Simulation summary

PBEsol+U run on HfTiO4 (I-4m2), (100) surface, 5.8 Å film finished: theoretical bandgap energy = 2.9 eV; vs measured: HfTiO4 (orthorhombic, Pbcn): optical gap = 3.42 eV (film, annealed, indirect allowed transition, XPS Hf:Ti 0.38:0.62, optical absorption)
r²SCAN+rVV10 run on TiCrC₂ (No. 166), (11-20)-oriented surface, 7.3 Å thick film finished: theoretical bandgap energy = 0.0 eV
PBEsol+D3 run on Cd2ZnS2Se (I-4m2) finished: theoretical bandgap energy = 1.2 eV
HSE06@PBE run on CdI2-type hafnium disulphide, free-standing 2D crystal, 2 ML finished: theoretical bandgap energy = 2.0 eV; vs measured: bulk HfS2 (P-3m1): band gap = 1.9 eV